tetragonal Al₈Ge [I4/mmm] | DFT (PBEsol) | bulk modulus: 80 GPa
orthorhombic Mg₃TaO₄ [Cmmm], lattice fixed to that of Mg₃VO₄ | DFT (PBEsol) | bulk modulus: 210 GPa